At the r2SCAN with half a core hole level, an O atom (neighbours Ga at 1.82 Å (which has 4 O), Ga at 1.84 Å (4 O), In at 2.24 Å (6 O); 1.98 Å from the defect) at an O vacancy (charge +2; the missing O was bonded to 1 In and 2 Ga; nearest metals Ga at 2.2 Å, Ga at 2.3 Å, In at 2.5 Å, Ga at 2.8 Å and Ga at 3.6 Å) in a-InGaO (In:Ga = 1:1) (1 eV broadening, energy scale calibrated to ZnO's measured peak) (remark: not checked against measurements; a learned potential made the glass) shows a peak absorption cross section at the oxygen K edge (1st peak out of 2) of 1.63 Mb and a maximum cross-section σ_max of O K-edge absorption peak 2 of 2 of 0.48 Mb.